Relaxed structures from a DFT study of H2O adsorbed on Ru(0001) precovered with 2.9 tmm per nm²

They can include metastable forms and reference structures, such as a clean host or a free molecule. Learned potentials proposed many of the starting structures, and made any amorphous part.

A slab (C12H20ORu64), relaxed in rev-vdW-DF2 with the first 32 atoms held:
97
Lattice="10.8425 0 0 -5.4212 9.3898 0 0 0 25" pbc="T T F"
Ru 0 1.565 6
Ru 2.711 1.565 6
Ru 5.421 1.565 6
Ru 8.132 1.565 6
Ru -1.355 3.912 6
Ru 1.355 3.912 6
Ru 4.066 3.912 6
Ru 6.777 3.912 6
Ru -2.711 6.26 6
Ru 0 6.26 6
Ru 2.711 6.26 6
Ru 5.421 6.26 6
Ru -4.066 8.607 6
Ru -1.355 8.607 6
Ru 1.355 8.607 6
Ru 4.066 8.607 6
Ru 1.355 0.783 8.138
Ru 4.066 0.783 8.138
Ru 6.777 0.783 8.138
Ru 9.487 0.783 8.138
Ru 0 3.13 8.138
Ru 2.711 3.13 8.138
Ru 5.421 3.13 8.138
Ru 8.132 3.13 8.138
Ru -1.355 5.477 8.138
Ru 1.355 5.477 8.138
Ru 4.066 5.477 8.138
Ru 6.777 5.477 8.138
Ru -2.711 7.825 8.138
Ru 0 7.825 8.138
Ru 2.711 7.825 8.138
Ru 5.421 7.825 8.138
Ru 0 1.565 10.265
Ru 2.722 1.565 10.28
Ru 5.412 1.57 10.254
Ru 8.144 1.561 10.264
Ru -1.335 3.902 10.275
Ru 1.361 3.897 10.254
Ru 4.072 3.901 10.259
Ru 6.776 3.911 10.266
Ru -2.714 6.268 10.271
Ru 0.005 6.257 10.264
Ru 2.719 6.264 10.261
Ru 5.437 6.264 10.264
Ru -4.056 8.6 10.267
Ru -1.356 8.61 10.281
Ru 1.362 8.601 10.259
Ru 4.077 8.608 10.271
Ru 6.821 0.743 12.34
Ru 1.355 0.803 12.329
Ru 9.492 0.814 12.305
Ru 8.151 3.134 12.298
Ru -1.368 5.455 12.301
Ru 4.087 5.461 12.29
Ru -0.018 7.805 12.295
Ru 2.731 7.825 12.295
Ru 4.101 0.766 12.372
Ru 5.459 3.108 12.367
Ru -0.035 3.175 12.38
Ru 2.729 3.186 12.37
Ru 1.369 5.545 12.351
Ru 6.771 5.456 12.355
Ru -2.705 7.825 12.372
Ru 5.396 7.836 12.363
C 2.575 3.933 14.441
C 0 4.032 14.403
C 1.315 4.712 14.433
C 7.107 0.533 14.508
C 4.592 0.569 14.481
C 5.872 1.26 14.473
H 0.334 1.47 14.523
C 5.879 2.714 14.464
C 6.683 5.564 14.501
C 1.364 6.141 14.483
C 6.673 7.005 14.501
C -2.904 7.703 14.523
C 5.398 7.694 14.525
O 1.235 1.074 14.586
H 1.828 1.862 14.558
H -0.821 4.752 14.617
H 3.436 4.592 14.669
H 6.84 3.131 14.792
H 2.295 6.61 14.822
H 0.458 6.672 14.802
H -0.753 8.914 14.806
H 7.992 1.077 14.856
H 5.764 5.11 14.879
H 7.585 5.107 14.928
H -2.077 7.1 14.926
H 4.565 7.072 14.879
H -2.94 8.708 14.935
H 1.644 8.885 14.854
H 3.806 1.095 15.039
H 5.039 3.167 15.006
H 5.397 8.683 14.985
H -0.121 3.216 15.136
H 2.616 3.138 15.214

A slab (C12H20ORu64), relaxed in rev-vdW-DF2 with the first 32 atoms held:
97
Lattice="10.8425 0 0 -5.4212 9.3898 0 0 0 25" pbc="T T F"
Ru 0 1.565 6
Ru 2.711 1.565 6
Ru 5.421 1.565 6
Ru 8.132 1.565 6
Ru -1.355 3.912 6
Ru 1.355 3.912 6
Ru 4.066 3.912 6
Ru 6.777 3.912 6
Ru -2.711 6.26 6
Ru 0 6.26 6
Ru 2.711 6.26 6
Ru 5.421 6.26 6
Ru -4.066 8.607 6
Ru -1.355 8.607 6
Ru 1.355 8.607 6
Ru 4.066 8.607 6
Ru 1.355 0.783 8.138
Ru 4.066 0.783 8.138
Ru 6.777 0.783 8.138
Ru 9.487 0.783 8.138
Ru 0 3.13 8.138
Ru 2.711 3.13 8.138
Ru 5.421 3.13 8.138
Ru 8.132 3.13 8.138
Ru -1.355 5.477 8.138
Ru 1.355 5.477 8.138
Ru 4.066 5.477 8.138
Ru 6.777 5.477 8.138
Ru -2.711 7.825 8.138
Ru 0 7.825 8.138
Ru 2.711 7.825 8.138
Ru 5.421 7.825 8.138
Ru 2.715 6.23 10.246
Ru 1.335 8.619 10.249
Ru 4.094 8.619 10.246
Ru 0.008 1.563 10.279
Ru 2.715 1.562 10.265
Ru 5.425 1.562 10.277
Ru 8.135 1.566 10.278
Ru -1.355 3.913 10.262
Ru 1.362 3.906 10.279
Ru 4.069 3.908 10.279
Ru 6.785 3.91 10.261
Ru -2.704 6.254 10.261
Ru 0.001 6.256 10.278
Ru 5.43 6.255 10.278
Ru -4.061 8.607 10.279
Ru -1.35 8.606 10.277
Ru 2.712 7.823 12.247
Ru 6.803 0.796 12.338
Ru 9.468 0.795 12.33
Ru 0.001 3.129 12.305
Ru 5.424 3.129 12.307
Ru 1.336 5.486 12.329
Ru 4.093 5.489 12.331
Ru -2.708 7.823 12.306
Ru 0.001 7.797 12.337
Ru 5.423 7.796 12.332
Ru 1.345 0.775 12.385
Ru 4.078 0.776 12.376
Ru 2.712 3.142 12.385
Ru 8.134 3.117 12.368
Ru -1.342 5.483 12.368
Ru 6.771 5.482 12.365
C 1.466 7.095 14.22
C 3.991 7.094 14.229
C 2.723 9.28 14.225
C 2.728 7.822 14.343
C 3.944 0.848 14.544
C 2.687 1.579 14.536
C 8.134 3.248 14.528
C -2.705 4.697 14.52
C -1.449 5.42 14.528
C 6.883 5.423 14.526
H 7.24 0.385 14.63
H 9.06 0.395 14.595
C 1.43 0.852 14.556
C 2.695 3.031 14.557
H 1.489 6.047 14.587
H 3.973 6.052 14.609
H 0.583 7.625 14.627
H 4.884 7.63 14.611
H 4.804 1.408 14.933
H 7.222 2.788 14.932
H 9.047 2.787 14.93
H -0.595 4.857 14.928
H 6.029 4.864 14.93
H -1.503 6.439 14.933
H 6.944 6.444 14.927
H -1.541 9.211 14.925
H 0.579 1.415 14.96
H 1.785 3.49 14.963
H 3.609 3.48 14.964
H -3.93 9.226 14.966
H 5.01 0.172 16.724
O 0.395 9.049 16.907
H 0.431 8.97 17.873

A slab (C12H20ORu64), relaxed in rev-vdW-DF2 with the first 32 atoms held:
97
Lattice="10.8425 0 0 -5.4212 9.3898 0 0 0 25" pbc="T T F"
Ru 0 1.565 6
Ru 2.711 1.565 6
Ru 5.421 1.565 6
Ru 8.132 1.565 6
Ru -1.355 3.912 6
Ru 1.355 3.912 6
Ru 4.066 3.912 6
Ru 6.777 3.912 6
Ru -2.711 6.26 6
Ru 0 6.26 6
Ru 2.711 6.26 6
Ru 5.421 6.26 6
Ru -4.066 8.607 6
Ru -1.355 8.607 6
Ru 1.355 8.607 6
Ru 4.066 8.607 6
Ru 1.355 0.783 8.138
Ru 4.066 0.783 8.138
Ru 6.777 0.783 8.138
Ru 9.487 0.783 8.138
Ru 0 3.13 8.138
Ru 2.711 3.13 8.138
Ru 5.421 3.13 8.138
Ru 8.132 3.13 8.138
Ru -1.355 5.477 8.138
Ru 1.355 5.477 8.138
Ru 4.066 5.477 8.138
Ru 6.777 5.477 8.138
Ru -2.711 7.825 8.138
Ru 0 7.825 8.138
Ru 2.711 7.825 8.138
Ru 5.421 7.825 8.138
Ru 0 1.57 10.259
Ru 2.718 1.568 10.257
Ru 5.421 1.568 10.258
Ru 8.139 1.569 10.259
Ru -1.35 3.894 10.254
Ru 1.356 3.906 10.277
Ru 4.072 3.905 10.261
Ru 6.788 3.905 10.277
Ru -2.714 6.268 10.255
Ru 0.014 6.269 10.255
Ru 2.72 6.266 10.281
Ru 5.422 6.264 10.279
Ru -4.062 8.603 10.278
Ru -1.35 8.609 10.274
Ru 1.364 8.604 10.279
Ru 4.071 8.612 10.258
Ru 1.349 0.796 12.298
Ru 6.79 0.795 12.301
Ru 1.386 5.466 12.312
Ru 4.068 5.47 12.305
Ru 6.749 5.464 12.31
Ru -1.352 5.554 12.327
Ru -2.727 7.831 12.307
Ru 0.023 7.837 12.306
Ru 4.066 0.742 12.355
Ru 9.49 0.803 12.376
Ru 2.7 3.119 12.363
Ru 5.434 3.121 12.363
Ru 0.011 3.189 12.364
Ru 8.129 3.188 12.367
Ru 2.71 7.823 12.38
Ru 5.432 7.822 12.374
C 8.229 4.042 14.39
C -0.081 4.07 14.378
C -1.355 4.799 14.417
C -1.367 6.233 14.448
C 9.498 0.577 14.53
C 4.067 0.735 14.523
C 4.062 2.182 14.506
C 2.808 2.907 14.514
C 5.308 2.923 14.512
C 5.353 7.8 14.548
C 4.087 8.51 14.523
C 2.83 7.784 14.552
H 0.776 4.705 14.675
H 7.363 4.657 14.699
H -2.293 6.729 14.769
H -0.452 6.747 14.774
H 3.152 0.266 14.906
H 4.981 0.263 14.903
H -0.433 1.03 14.942
H 1.952 2.33 14.886
H 6.179 2.361 14.868
H 5.242 3.93 14.946
H 2.899 6.753 14.922
H 5.307 6.774 14.934
H 8.585 1.013 14.95
H -0.064 3.134 14.959
H 8.242 3.103 14.965
H 2.86 3.911 14.956
H 1.989 8.335 14.988
H -4.647 8.367 14.961
O 6.657 0.638 16.826
H 6.043 1.381 16.957
H 7.378 0.794 17.458

A slab (C12H20ORu64), relaxed in rev-vdW-DF2 with the first 32 atoms held:
97
Lattice="10.8425 0 0 -5.4212 9.3898 0 0 0 25" pbc="T T F"
Ru 0 1.565 6
Ru 2.711 1.565 6
Ru 5.421 1.565 6
Ru 8.132 1.565 6
Ru -1.355 3.912 6
Ru 1.355 3.912 6
Ru 4.066 3.912 6
Ru 6.777 3.912 6
Ru -2.711 6.26 6
Ru 0 6.26 6
Ru 2.711 6.26 6
Ru 5.421 6.26 6
Ru -4.066 8.607 6
Ru -1.355 8.607 6
Ru 1.355 8.607 6
Ru 4.066 8.607 6
Ru 1.355 0.783 8.138
Ru 4.066 0.783 8.138
Ru 6.777 0.783 8.138
Ru 9.487 0.783 8.138
Ru 0 3.13 8.138
Ru 2.711 3.13 8.138
Ru 5.421 3.13 8.138
Ru 8.132 3.13 8.138
Ru -1.355 5.477 8.138
Ru 1.355 5.477 8.138
Ru 4.066 5.477 8.138
Ru 6.777 5.477 8.138
Ru -2.711 7.825 8.138
Ru 0 7.825 8.138
Ru 2.711 7.825 8.138
Ru 5.421 7.825 8.138
Ru -2.707 6.245 10.25
Ru -0.001 1.564 10.284
Ru 2.717 1.553 10.254
Ru 5.435 1.564 10.287
Ru 8.138 1.559 10.276
Ru -1.348 3.917 10.268
Ru 1.357 3.919 10.257
Ru 4.069 3.92 10.259
Ru 6.774 3.919 10.263
Ru 0.009 6.252 10.262
Ru 2.716 6.258 10.264
Ru 5.429 6.253 10.269
Ru -4.068 8.612 10.259
Ru -1.346 8.612 10.263
Ru 1.372 8.614 10.275
Ru 4.059 8.617 10.272
Ru 1.341 0.775 12.296
Ru 4.087 0.781 12.297
Ru 0 3.142 12.304
Ru 2.709 3.054 12.345
Ru 5.428 3.145 12.304
Ru 8.134 3.172 12.333
Ru 0.019 7.81 12.299
Ru 5.399 7.803 12.298
Ru -2.712 7.895 12.341
Ru 6.768 0.803 12.38
Ru 9.51 0.791 12.389
Ru 1.353 5.42 12.363
Ru 4.082 5.427 12.357
Ru -1.331 5.537 12.356
Ru 6.772 5.54 12.358
Ru 2.701 7.801 12.364
C 4.023 4.803 14.439
C 6.892 6.269 14.422
C -1.392 6.352 14.397
C -2.7 7.044 14.433
C 8.083 0.013 14.521
C 9.436 0.559 14.546
C 2.736 2.658 14.511
C 2.744 4.087 14.471
H -2.051 4.271 14.48
C 1.474 4.818 14.457
C 2.542 7.96 14.496
C -2.737 8.474 14.481
C 6.861 0.789 14.558
O 8.251 3.45 14.581
H -0.564 7.075 14.568
H 4.872 4.157 14.728
H 6.026 6.876 14.739
H 3.657 2.16 14.837
H 8.892 2.746 14.812
H 0.629 4.181 14.769
H -3.669 8.953 14.805
H -1.832 8.997 14.811
H 6 0.233 14.95
H 6.905 1.806 14.95
H 1.817 2.167 14.853
H 1.57 7.604 14.852
H 4.761 9.201 14.852
H 6.904 5.328 14.993
H 4.055 5.734 15.017
H 1.472 5.755 15.025
H 3.375 7.428 14.966
H 9.614 1.451 15.168
H -1.253 5.586 15.185

A slab (C12H20ORu64), relaxed in rev-vdW-DF2 with the first 32 atoms held:
97
Lattice="10.8425 0 0 -5.4212 9.3898 0 0 0 25" pbc="T T F"
Ru 0 1.565 6
Ru 2.711 1.565 6
Ru 5.421 1.565 6
Ru 8.132 1.565 6
Ru -1.355 3.912 6
Ru 1.355 3.912 6
Ru 4.066 3.912 6
Ru 6.777 3.912 6
Ru -2.711 6.26 6
Ru 0 6.26 6
Ru 2.711 6.26 6
Ru 5.421 6.26 6
Ru -4.066 8.607 6
Ru -1.355 8.607 6
Ru 1.355 8.607 6
Ru 4.066 8.607 6
Ru 1.355 0.783 8.138
Ru 4.066 0.783 8.138
Ru 6.777 0.783 8.138
Ru 9.487 0.783 8.138
Ru 0 3.13 8.138
Ru 2.711 3.13 8.138
Ru 5.421 3.13 8.138
Ru 8.132 3.13 8.138
Ru -1.355 5.477 8.138
Ru 1.355 5.477 8.138
Ru 4.066 5.477 8.138
Ru 6.777 5.477 8.138
Ru -2.711 7.825 8.138
Ru 0 7.825 8.138
Ru 2.711 7.825 8.138
Ru 5.421 7.825 8.138
Ru 0 1.57 10.26
Ru 2.718 1.568 10.257
Ru 5.42 1.569 10.258
Ru 8.139 1.568 10.257
Ru -1.351 3.894 10.253
Ru 1.357 3.906 10.276
Ru 4.072 3.905 10.262
Ru 6.787 3.905 10.277
Ru -2.715 6.268 10.256
Ru 0.015 6.268 10.254
Ru 2.721 6.265 10.28
Ru 5.423 6.264 10.282
Ru -4.063 8.603 10.277
Ru -1.35 8.608 10.273
Ru 1.364 8.604 10.278
Ru 4.072 8.611 10.258
Ru 1.349 0.795 12.299
Ru 6.789 0.797 12.298
Ru 1.39 5.469 12.309
Ru 4.067 5.47 12.307
Ru 6.752 5.461 12.315
Ru -1.349 5.555 12.327
Ru -2.729 7.832 12.307
Ru 0.022 7.837 12.304
Ru 4.067 0.74 12.356
Ru 9.491 0.806 12.375
Ru 2.699 3.118 12.363
Ru 5.432 3.12 12.366
Ru 0.007 3.188 12.363
Ru 8.125 3.188 12.364
Ru 2.707 7.828 12.379
Ru 5.427 7.82 12.378
C -0.104 4.045 14.383
C 8.203 4.082 14.372
C -1.361 4.805 14.413
C -1.34 6.24 14.446
C 9.514 0.595 14.529
C 4.076 0.731 14.522
C 4.057 2.178 14.507
C 2.798 2.892 14.513
C 5.298 2.925 14.515
C 5.304 7.783 14.55
C 4.059 8.529 14.524
C 2.784 7.837 14.552
H 0.77 4.662 14.662
H 7.348 4.722 14.668
H -0.412 6.732 14.767
H -2.255 6.758 14.766
H 3.17 0.251 14.913
H 4.998 0.275 14.905
H -0.402 1.019 14.937
H 1.946 2.301 14.874
H 6.161 2.366 14.897
H 5.223 6.756 14.929
H 1.949 8.43 14.949
H 8.62 1.066 14.956
H -0.11 3.108 14.963
H 8.178 3.15 14.958
H 2.837 3.889 14.97
H 5.223 3.929 14.954
H 2.802 6.819 14.957
H -4.684 8.322 14.977
H 0.932 4.942 16.828
O 1.785 5.394 16.947
H 1.58 6.163 17.505
